At the r2SCAN+rVV10 with HSE06 band edges level, an Os(0001) coating on LiGaO2(010) (β-NaFeO2 type) shows a φ_Bn of 1.90 eV. At the HSE06 level, Mg in place of Ga at the interface of Pt(001) on GaAs(001) (1.56×10¹⁴ per cm²) (remark: an idealized interface; the same calculation in r2SCAN failed its lab check on Si and Ge) shows a barrier height for electrons (Φ_B,n) of 1.27 eV and a p-type Schottky barrier height of 0.08 eV.